Simulation summary

We ran DD-RSH-CAM on the Co interstitial (Co_{i}) in Al7BN8 (space group #8) (chemically ordered alloy) and found that its nearest-neighbour Co–N distance, charge state +2 is 2.03 angstrom, its nearest-neighbour Co–N distance, charge state +1 is 1.91 angstrom and its nearest-neighbour Co–B distance, charge state 0 is 1.85 angstrom.